Q: What does r²SCAN+rVV10 give for Mg2ScAlTe5 in P3m1?
A: The E_form is -0.9 eV per atom.

Q: What does r²SCAN+rVV10 give for Ca3CdS4 in Pm-3m?
A: The E_form is -2.0 eV per atom.

Q: What does DFT (r2SCAN) give for Ca9Si3Sb2 in Pnma?
A: The E_form is -0.7 eV per atom.

Task: estimate the DFT (r2SCAN) result for Cd3Li2NaP3 in I-4m2.
Answer: E_form -0.5 eV per atom

Task: estimate the DFT (r2SCAN) result for CoFe3Mn2 in P4/nmm.
Answer: E_form -0.1 eV per atom

Task: estimate the r²SCAN+rVV10 result for KNiAlF6 in Imma.
Answer: E_form -3.2 eV per atom

Q: What does DFT (PBE) give for Mo2Gd2C3 in C2/m?
A: The E_form is -0.3 eV per atom.

Task: estimate the DFT (r2SCAN) result for Si2BON3 in Ima2.
Answer: E_form -1.6 eV per atom

Q: What does DFT (PBE) give for CuB3S4 in P2_1/m?
A: The E_form is -0.2 eV per atom.

Q: What does r²SCAN+U give for ScFeSrO4 in R3m?
A: The E_form is -2.8 eV per atom.

Q: What does DFT (r2SCAN) give for Be2Pt in I4/mmm?
A: The E_form is -0.5 eV per atom.

Task: estimate the DFT (r2SCAN) result for HgTlF3 in Cmcm.
Answer: E_form -1.7 eV per atom